Computed values

Tl2SiSe3 (space group P-1, no. 2) | HSE06 hybrid DFT | calculated lowest direct bandgap 2.41 eV
Y5AgTe4 (space group I4/m, no. 87) | r2SCAN+rVV10 | net magnetization 0.00 Bohr magnetons per atom
In4GeS4 (space group Pa-3, no. 205) | Boltzmann equation in r2SCAN+rVV10 | r2SCAN BTE coherent share of κ_lat at 300 K 5.01 % | κL,max/κL,min at 300 K (r2SCAN, BTE) 1.00 | lattice thermal conductivity along the least conductive direction at 300 K (BTE, r2SCAN) 3.90 W/m·K | ⟨Γ/ω⟩ (phonon BTE, r2SCAN, 300 K) 1.05 % | average κ_lat (r2SCAN+vdW, 300 K) 3.9 W/m·K
Cd2SnSiAs4 (space group I-4, no. 82), start: r²SCAN | G0W0 from r2SCAN | minimum direct G0W0 band gap (r2SCAN starting point) 0.82 eV | energy difference between the lowest direct and fundamental quasiparticle gaps (G₀W₀, r²SCAN starting point) 0.00 eV